Simulation summary

Q: What does HSE06 give for a complex of a vacancy and a substitutional Ge atom in diamond cubic silicon in Fd-3m (net magnetization 1 μB (q = +1), 0 μB (q = 0)) (remark: the spin is unsure; a lower electronic state was found; such barriers missed their lab check, and real ones can be far lower)?
A: The classical activation energy for hole capture at charge 0, from the CC diagram is 0.03 eV.